First-principles data

Formula; System; Theory; Length of the new Si-Sb bond in the product [Å]; Length of the new H-Si bond in the product [Å]
clean Si(001)-2×1; "reaction SiH3CH3(g) → SiH2CH3* + H* (dissociative adsorption; SiH2CH3 goes to the Sb atom and H to the Si atom) at the two atoms of one dimer (bare Si and bare Sb), 2.36 nm² cell"; r²SCAN+rVV10; 2.57; 1.49